hcp Zn (10-10), thickness t = 9.1 Å by PBE -> electronic density of states near the Fermi level (within about 0.4 eV) 0.321 states/eV per atom
TaC (P63mc, no. 186) by r²SCAN -> electronic density of states near the Fermi level (within about 0.4 eV) 0.382 states/eV per atom
orthorhombic Ni2Ge by PBEsol -> electronic density of states near the Fermi level (within about 0.4 eV) 0.501 states/eV per atom
W3MoGe4Si4 (I4mm, no. 107) by r²SCAN -> electronic density of states near the Fermi level (within about 0.4 eV) 0.142 states/eV per atom
AlCu2Ti3 (Pmmn, no. 59) by LDA -> electronic density of states near the Fermi level (within about 0.4 eV) 0.645 states/eV per atom
K (Im-3m), Sr substituting for K, 1 in 32 by rSCAN -> electronic density of states near the Fermi level (within about 0.4 eV) 0.776 states/eV per atom
SnHfTeS3 (Pm, no. 6) by r²SCAN+D3(BJ) -> electronic density of states near the Fermi level (within about 0.4 eV) 0.169 states/eV per atom, energy of mixing ΔE_mix (reference states: HfSnS4 and HfSnTe4, both in space group P2/m) 5.750 meV/atom
Al3Nb2Hf3 (P63/mcm, no. 193), Sc at the Nb position, x_Sc = 25% by PBEsol -> electronic density of states near the Fermi level (within about 0.4 eV) 0.829 states/eV per atom